DFT results

crystal	symmetry	system	experiment	functional	remark	result
AlAsC$_2$Mn$_4$	P$\bar{6}$m2	-	-	r²SCAN	-	average DOS within approximately ±0.2 eV of the Fermi level 0.429 states/eV per atom; DOS spin polarization near E$_F$ -23.18 %; max. atomic spin moment m$_s$ 2.384 Bohr magnetons
As$_3$B$_2$In$_2$P	Cm	neutral $\mathrm{V_{As}}$ (next to 2 B), supercell of 32 atoms	-	HSE	-	calculated gap between the highest occupied and lowest unoccupied levels 0.000 eV
AcAsOZn(100) slab	P4/nmm	8.3 Å thin film	-	HSEsol	-	calculated smallest direct gap 1.695 eV
PoSe$_3$	Im$\bar{3}$m	-	-	r2SCAN+SOC	doubtful: it includes the strain energy of another functional's geometry	formation energy per atom 0.2 eV atom⁻¹
I$_4$SeTl$_2$(101) slab	I4/mmm	11.7 Å thin film	-	TASK	-	electron affinity χ 3.5 eV
AlMg$_{15}$Pt$_8$	Imm2	-	-	GGA-PBEsol	-	average DOS within approximately ±0.4 eV of the Fermi level 0.327 states/eV per atom
InSe$_3$Y(100) slab	P2$_1$/m	7.0 Å thin film	-	r²SCAN	-	surface formation energy 0.2 J/m^2
Se$_5$Sn	C2/m	2D form, thickness of 2 layers	-	HSE06+D3	-	energy of cleavage 0.2 J/m^2
Sb2ScBiSe3Te3	Pm	-	-	PET-OMAD-S+D3(BJ) (machine-learned potential)	-	formation energy per atom -0.5 eV atom⁻¹
Zr2O	P-3m1	-	-	rMS-RPBEl	-	average DOS within approximately ±0.4 eV of the Fermi level 0.337 states/eV per atom
1T-NbS$_2$	-	$\mathrm{Se_{S}}$, with 2.78% selenium	-	rVV10	doubtful: the cells may differ in a second way, such as a distortion that only some of them made, so their differences needn't come from the stated change	average DOS within approximately ±0.4 eV of the Fermi level 0.526 states/eV per atom
Ag$_3$Sb	P6$_3$/mmc	-	Ag3Sb (phase not stated): band gap = 0 eV (metallic, no gap)	HSE	-	calculated energy gap 0.0 eV
CuP$_4$	-	(010)-cut slab, thickness ~7 Å, As replacing the outermost P atoms	-	r²SCAN	-	average DOS within approximately ±0.2 eV of the Fermi level 0.365 states/eV per atom
C$_2$HfN$_2$Ta$_4$	C2/m	-	-	PET-OMAD-S (machine-learned potential)	-	polycrystalline shear modulus in the Voigt-Reuss-Hill approximation 134.2 GPa; modulus of elasticity (Hill average) 341.9 GPa; highest Γ-point phonon frequency of the simulation cell 687.9 cm⁻¹; ΔE$_{mix}$ vs. I4/m HfTa$_4$N$_4$ and I4/m HfTa$_4$C$_4$ 11.07 meV per atom; ν$_H$ 0.274; longitudinal wave speed c$_L$ in a polycrystal 5.388 km s⁻¹
HfSnZr	P4/nmm	$\mathrm{Ge_{Sn}}$, 1 in every 8 substituted	-	r²SCAN	-	lattice constant a 4.124 Å; unit-cell parameter c 7.884 Å; average distance from the dopant site to its 9 nearest neighbors 2.896 Å; relative change in mean atomic volume -1.528 %
Al$_2$GaN$_5$Sc$_2$	R3m	$\mathrm{Hg_{Al}}$ (site 2 of 2), 1 in every 8 substituted	-	optB86b-vdW	doubtful: it includes the strain energy of another functional's geometry	ΔE$_{sub}$ 7.7 eV